DFT results

Task: estimate the transition-state theory with Eckart tunneling on PBE0-D3(BJ)//ωB97X-D3(BJ) result for the gas-phase protolysis NbH3Cp2 + HI → NbH3CpI + CpH (remark: the same calculation in ωB97M-V missed its lab check on rates; one step's saddle wasn't found in DFT).
Answer: log10 of the rate constant in cm³ molecule⁻¹ s⁻¹ (100 °C, high-pressure limit) -30.9, log10 of the rate constant in cm³ molecule⁻¹ s⁻¹ (200 °C, high-pressure limit) -27.1, log10 of the rate constant in cm³ molecule⁻¹ s⁻¹ (300 °C, high-pressure limit) -24.6 and log10 of the rate constant in cm³ molecule⁻¹ s⁻¹ (400 °C, high-pressure limit) -22.9

Q: What does transition-state theory with Eckart tunneling on ωB97M-V//ωB97X-D3(BJ) give for Cu(Me-amd) + Cl → Cu(CH3NC(CH3)NCH2) + HCl in the gas phase (Me-amd: N,N'-dimethylacetamidinate) (remark: not checked against measurements; in ωB97M-V at 300 °C it's limited by collisions, so only an upper bound; overstated, as the saddle lies below the reactants; the pair may be trapped as a complex)?
A: The log10 of the rate constant in cm³ molecule⁻¹ s⁻¹ (100 °C, high-pressure limit) is -9.4, the log10 of the rate constant in cm³ molecule⁻¹ s⁻¹ (200 °C, high-pressure limit) is -9.3, the log10 of the rate constant in cm³ molecule⁻¹ s⁻¹ (300 °C, high-pressure limit) is -9.3 and the log10 of the rate constant in cm³ molecule⁻¹ s⁻¹ (400 °C, high-pressure limit) is -9.3.

Task: estimate the transition-state theory with Eckart tunneling on PW6B95-D3(BJ)//ωB97X-D3(BJ) result for the gas-phase reaction Ta(NH2)2Br3 + NH3 → Ta(NH2)3Br2 + HBr (remark: the same calculation in ωB97M-V missed its lab check on rates).
Answer: log10 of the rate constant in cm³ molecule⁻¹ s⁻¹ (100 °C, high-pressure limit) -19.0, log10 of the rate constant in cm³ molecule⁻¹ s⁻¹ (200 °C, high-pressure limit) -17.9, log10 of the rate constant in cm³ molecule⁻¹ s⁻¹ (300 °C, high-pressure limit) -17.1 and log10 of the rate constant in cm³ molecule⁻¹ s⁻¹ (400 °C, high-pressure limit) -16.5